Calculated properties

HSE06 predicts that potassium magnesium hydride in Pm-3m (-2.25% uniaxial strain parallel to [111]) has a computed smallest valence-to-conduction band gap at the same k-point of 5.918 eV.
PET-OMAD-S (machine-learned potential) gives ordered Hf0.25Zr0.75N in Pm-3m a bulk modulus of 249 GPa.